* orthorhombic Mo3NbPtTa3 in Pmmm: HSE06 enthalpy of formation -0.36 eV atom⁻¹
* orthorhombic CuGaZn2 in Pmm2: HSE06 enthalpy of formation -0.03 eV atom⁻¹
* orthorhombic NbSi6V2 in C222: PBEsol enthalpy of formation -0.59 eV atom⁻¹
* RbCsAg2Au2P2 in C2: PBEsol enthalpy of formation -0.26 eV atom⁻¹
* orthorhombic SbY2Zn in Amm2: PET-OMAD-S (machine-learned potential) enthalpy of formation -0.76 eV atom⁻¹
* Mg2Sn3S5 in R-3m: rev-vdW-DF2 enthalpy of formation -0.91 eV atom⁻¹
* hexagonal GeLiSb in P6_3mc: MACE-MPA-0 (machine-learned potential) enthalpy of formation -0.17 eV atom⁻¹
* rhombohedral Cd4S2Te3Zn in R3m: rSCAN (remark: doubtful: it includes the strain energy of another functional's geometry) enthalpy of formation -0.62 eV atom⁻¹
* orthorhombic SeSnSr2Te3 in Ama2: r2SCAN enthalpy of formation -1.31 eV atom⁻¹
* rhombohedral Pd3S2Sn2 in R-3m: WC (remark: doubtful: it includes the strain energy of another functional's geometry) enthalpy of formation -0.47 eV atom⁻¹
* triclinic CuP3SbSn2Zn in P1: PBEsol enthalpy of formation -0.05 eV atom⁻¹
* HgAlSCl in P3m1: r2SCAN+D3(BJ) enthalpy of formation -1.10 eV atom⁻¹